DFT results

Compound; Space group; System; Functional; Remark; Ionization energy [eV]
MgS2; R-3m; (11-20) surface, 9.8 Å film; WC; -; 4.96
(010) Sr2HfPbO6 surface; P21/c, #14; 5.9 Å thick film; HISS; -; 6.64
(100) uranium nitride chloride surface; P4/nmm, #129; 3.8 Å thick film; DFT-r2SCAN; -; 4.21
(001) lithium superoxide surface; Pbca, #61; 11.0 Å thick film; DFT-r2SCAN; -; 5.25
Sn4GeS5Se5; Cm; sheet, 2 layers; r2SCAN+D3(BJ); doubtful; 6.60
Hf3S4Te2; C2/m; sheet, 1 layer; rev-vdW-DF2; -; 5.14
AgInSe2; -; (11-20) film, about 9 Å thick (on the ordered crystal's own axes), with S for the outermost Se; DFT-PBEsol; -; 5.53
(010) SnGe4Si surface; Cm, #8; d_slab = 8.2 Å, hydrogen termination; GAM; -; 4.43
KMnF4; P21/c; (010) surface, 11.5 Å film; DFT-PBEsol; -; 5.14
(100) BeAg2SnS4 surface; I-42m, #121; 13.1 Å thick film; DFT-PBEsol; -; 5.26
(11-20) Ge5S2Se2Te surface; R3m, #160; 5.9 Å thick film; DFT-HSE06; -; 5.36
InAl4As2Sb3; Cm; (010) surface, 8.5 Å film; rMS-RPBEl; -; 4.99
Tl2HSBr; -; (100) thin film, thickness t ≈ 12 Å (ordered-cell indices), K substitution at the outermost Tl sites; DFT-HSE06; -; 5.11
HfSSe; P21/m, #11; free-standing 2D crystal, 2L; DFT (LDA); -; 5.78
Pd2GeO6; -; sheet; HISS; -; 10.23
(110) SrYAgSSe2 surface; Cmcm, #63; 3.9 Å thick film; DFT-PBEsol; -; 4.84
Sn2PtS6; R-3, #148; free-standing 2D crystal, 2L; r2SCAN+rVV10; -; 6.87
Ba2PI; R-3m; (11-20) surface, 11.7 Å film; DFT-HSE06; -; 3.40
Cs4KH5; -; (11-20) thin film, thickness t ≈ 9 Å (ordered-cell indices), Tl substitution at the outermost Cs sites; DFT-HSE06; -; 4.31
(11-20) KSrSb surface; P63/mmc, #194; 11.5 Å thick film; HISS; -; 3.08
(11-20) HgSnSe surface; P3m1, #156; 4.1 Å thick film; DFT (LDA); -; 5.02
(010) CdHg2Se3 surface; Cc, #9; 6.5 Å thick film; DFT-HSE06; -; 5.81
(10-10) CoSnF6 surface; R-3, #148; 6.0 Å thick film; HSE12; -; 9.53
uranyl metaborate; C2/c, #15; free-standing 2D crystal, thickness 1 layer; HSE12s; -; 9.65